Calculated properties

Na2SiO3 [Cm], neutral Si vacancy, 36-atom cell, from the pure elements by PBEsol (remark: doubtful: it relaxed to a cell whose proportions differ from the given one's by over 8%) => formation energy 11.70 eV
CuGaSTe [Pm, monoclinic], two-dimensional structure, 1 layer by LDA (remark: doubtful: it includes the strain energy of another functional's geometry) => formation energy -0.12 eV per atom
α-GeSe [Pnma] by HSE06@PBE => calculated band gap 1.15 eV; vs observed: band gap 1.16 eV (orthorhombic)
CdSnAsP [Cc, monoclinic] by r²SCAN => bulk modulus 60 GPa